Simulation summary

2H-molybdenum diselenide (P6$_{3}$/mmc, #194), point defect K$_\text{i}$ / r2SCAN+rVV10 with HSE06 band edges (remark: a lower state may be missing) / q$_{max}$ (stable charge states): 1 e / minimum stable charge q$_{min}$: 0.00 e
InAlP2 (P-4m2), Cu on In's site / r2SCAN with HSE06 band edges (remark: this method missed its lab check) / q$_{max}$ (stable charge states): 0.00 e / minimum stable charge q$_{min}$: -2 e
ordered Mg$_{0.5}$Zn$_{0.5}$Se (P$\bar{4}$m2, #115), point defect Pd$_\text{i}$, alloy with ordered site occupancies / HSE06 (remark: a lower state may be missing; a further charge may be stable; a charge may not be stable; this method missed its lab check) / q$_{max}$ (stable charge states): 2 e
ordered AlSb$_{0.5}$As$_{0.5}$ (P$\bar{4}$m2, #115), vanadium-on-Al substitution, alloy with ordered site occupancies / HSE06 (remark: this method missed its lab check) / q$_{max}$ (stable charge states): 0.00 e / minimum stable charge q$_{min}$: -1 e
ordered Mg$_{0.25}$Zn$_{0.75}$Se (P$\bar{4}$3m, #215), point defect B$_\text{Mg}$, alloy with ordered site occupancies / HSE06 (remark: this method missed its lab check) / q$_{max}$ (stable charge states): 1 e / minimum stable charge q$_{min}$: 0.00 e